Calculated properties

compound	case	functional	remark	surface-normal component of the infrared intensity per cell [km/mol]
Si(110) surface with all other sites capped by H	band of the Si-H stretch of SiH bonded to Ge and two Si (one mode per cell) at the reacting site before the step Cl* + H* → HCl(g) (at two bonded surface atoms (Ge-Cl and Ge-H)), A_cell = 1.3 nm²	DFT-PBEsol	not checked against measurements	4.7